Simulation summary

## strontium cadmium fluoride (Sr<sub>3</sub>CdF<sub>8</sub>) in Pm-3m
PET-MAD-S 1.6 (machine-learned potential) results
V/N: 15.4 A^3/atom

## Co-Ni-In compound Co<sub>2</sub>NiIn in I4/mmm
PET-OMat-S (machine-learned potential) results
remark: without LO-TO splitting
ω<sub>max</sub>(Γ): 248 cm-1